* CsK3Tl4O4 in P1: PBEsol+D3(BJ) (remark: doubtful: it includes the strain energy of another functional's geometry) energy of mixing from KTlO and CsTlO in the C2/m structure 15.10 meV/atom